DFT-LDA gives Ta2Ge(100) (space group Pnma) (13.6-Å-thick slab) a N(E) within ~0.2 eV of E_F of 0.560 states/eV per atom.
DFT (r2SCAN) gives Hf4Ti4Al15Ga (space group Cm) (well-separated dopants) a shortest Ga–Ga distance of 5.181 Å.